We ran r²SCAN with independent particles and HSE06's gap on TiNbSbO6 [P21/c] and found that its ion-clamped dielectric constant within the independent-particle approximation (IPA) is 5.49, its Abbe number (νd) is 14.3, its variation of the optical absorption onset with polarisation is 0.13 eV, its theoretical maximum solar cell efficiency for a film 500 nm thick is 2.0 % and its optical absorption coefficient α at 589 nm is 0.00 per μm.